DFT results

Sc4Al3 [P6/mmm]; DFT (r2SCAN); shear elastic modulus: 47.4 GPa; Young's modulus: 118 GPa; Poisson's ratio: 0.24; crystal density: 3.06 g/cm³; bulk modulus B: 74.9 GPa; universal anisotropy factor A_U: 0.23
Ag5Sc2F12 [C2/m]; r²SCAN shifted to the HSE06 gap; n_b(589 nm): 1.82; RI at 589 nm (vibration direction 9° from a): 1.67; n (λ = 589 nm, E nearly ⊥ ab): 2.00